First-principles data

- sapphire (alumina), pair made of interstitial hydrogen and a substitutional yttrium impurity at the aluminum site, charge 0, spin 1/2, about C1 symmetry, nucleus: H with 2 Al at 1.91 to 2.00 Å and 6 O at 2.00 to 2.11 Å, part of the defect and with the most spin: HSE06 (remark: this charge is never the stable one) ¹H HFC Axx (principal value of smallest magnitude) 1403 MHz, ¹H hyperfine parameter A2 (principal values ordered by magnitude) 1407 MHz, largest-magnitude principal value of the ¹H hyperfine tensor 1428 MHz
- hydroxylated α-cristobalite SiO₂(101) (single silanols, 4.9 OH/nm²), band of the symmetric C-H stretch of CH3 bonded to N (6 modes per cell) at the reacting site after the step Mg-O-H* + Hf(NMe2)4 → Mg-O-Hf(NMe2)3* + HNMe2 (earlier: MgCp2 binds at O-H and loses Cp as CpH, then H2O replaces the grafted group's Cp with OH, releasing CpH), in-plane cell area of 1.6 nm²: rev-vdW-DF2 (remark: not checked against measurements; the product may have lower forms) out-of-plane IR intensity per cell 150 km/mol